Calculated properties

Compound  Method  Result
N dissolved in Ag at 750 K  r2SCAN  free energy of grain boundary segregation -0.194 eV; most negative segregation energy -0.578 eV; solute misfit volume 11.4 Å³
TaN(100) (Fm-3m) deposited on Ba2OTe(001) (P4/nmm)  r2SCAN+rVV10  shortest film–substrate distance 2.89 Å; dipole potential step across the interface 0.858 eV